Computed values

* Si (silicon) (No. 227), ordered substitutional alloy with Zn occupying 1/16 of the Si sites, F-43m Si15Zn cell, zero net charge, (111)[11-2] shear deformation with all other strains free to relax: RPBE true (Cauchy) shear stress when sheared by 1.4% 0.44 GPa, true (Cauchy) shear stress when sheared by 3.5% 1.08 GPa, true (Cauchy) shear stress when sheared by 7% 2.19 GPa, true (Cauchy) shear stress when sheared by 10.5% 3.31 GPa, true (Cauchy) shear stress when sheared by 14% 4.39 GPa, true (Cauchy) shear stress when sheared by 17.5% 5.27 GPa